Computed values

At the r²SCAN level, an O atom (bonded to 1 Ga and 2 Zn; 3.02 Å from the defect) at an O vacancy holding two H (charge 0; as two H on metals; the missing O was bonded to 2 Ga and 1 Zn; nearest metals Ga at 1.7 Å, Ga at 1.9 Å, Zn at 3.4 Å, In at 3.9 Å and Ga at 4.1 Å) in a-InGaZnO4 (low density, 5.24 g/cc) (remark: not checked against measurements; a learned potential made the glass; with the core hole its sign may differ) shows an initial-state O 1s core-level binding energy shift relative to the O average in the defect-free film of -0.09 eV and an initial-state O 1s core-level binding energy shift relative to the same atom in the defect-free structure of 0.05 eV.